Calculated properties

r2SCAN predicts that Al1 Au1 Ca1 In1 [C2/m] has an occupation n_3p per Al atom of 2.6 and a centre of gravity of the occupied Al 3p states with respect to the Fermi energy of -2.97 eV.
r²SCAN shifted to the HSE06 gap predicts that Ac1 Cs1 O8 S2 [P2₁/m] has a direct-transition absorption onset at α = 1 × 10⁴ cm⁻¹ of 8.19 eV, a calculated E_onset − E_g of 0.64 eV, a direct-transition absorption onset at α = 10 × 10⁴ cm⁻¹ of 8.37 eV, an α at 589 nm (direct transitions only) of 0.00 per μm and an ideal solar conversion efficiency of a 0.5 micron thick PV cell without phonon-assisted absorption of 0.0 %.
r2SCAN predicts that Ca2 Ge3 Ni2 [Cmcm] has a nearest-neighbour Ni–Ge distance of 2.45 Å, a nearest-neighbour Ca–Ni distance of 2.86 Å and a nearest-neighbour Ca–Ge distance of 2.89 Å.
r²SCAN shifted to the HSE06 gap with spin–orbit coupling predicts that Ag3 Bi3 S8 Sn1 [R3̄m] has a refractive index extrapolated to infinite wavelength of 3.64, an optical permittivity ε_opt of 13.3, a real refractive index (589 nm) of 4.51, a static electronic birefringence of 0.357, a Δn at 589 nm of 0.154 and a direct-transition absorption onset at α = 1 × 10⁴ cm⁻¹ of 1.56 eV.
r2SCAN predicts that AgAu3 [I4/mmm] has an average interband contribution to Im(ε) in the 800–2500 nm range of 17.
HSE06 gives Rh1 S4 Sb1 [C2/m] a calculated minimum direct band gap of 2.00 eV, a calculated E_gap with SO coupling of 1.69 eV and a calculated spin-orbit-corrected direct band-gap energy of 2.00 eV.
r2SCAN predicts that Al1 Au2 Ba1 Ge1 [P4/nmm] has an imaginary part of the interband dielectric function at 0.5 eV of 45, an imaginary part of the interband dielectric function at 0.75 eV of 34, an imaginary part of the interband dielectric function at 1 eV of 21, an imaginary part of the interband dielectric function at 1.25 eV of 15, an imaginary part of the interband dielectric function at 1.5 eV of 18 and an imaginary part of the interband dielectric function at 2 eV of 16.
r²SCAN+rVV10 gives Mo2 Se4 Te2 W1 [P3m1] a density-of-states mass of conduction electrons of 1.6 mₑ, a CB effective density of states at 300 K of 4.9e+19 per cm³, an energy offset of the second conduction band from the first of 0.26 eV, an effective mass (holes) of 1.1 mₑ, an effective hole mass for density of states calculations of 3.1 mₑ and a VB effective density of states at 300 K of 1.4e+20 per cm³.